First-principles data

| formula | system | theory | remark | solution energy (taking up rock-salt MgO and giving off rutile TiO2) [eV per Mg] | change on doping in the vacuum-level step (face near the dopants minus far face) [eV] |
|---|---|---|---|---|---|
| free-standing rutile (P42/mnm) TiO2(110) slab with 6 cation layers | 1 Mg_Ti and 1 V_O in a bare 2×1 cell of 38 Å², dopants in the first subsurface cation layer | LDA on r2SCAN+rVV10 geometries | not checked against measurements | 1.654 | -0.64 |